Calculated properties

DFT (r2SCAN) predicts that HfZrTi2S8 [P422] (remark: doubtful: it includes the strain energy of another functional's geometry) has a formation energy of -1.37 eV per atom.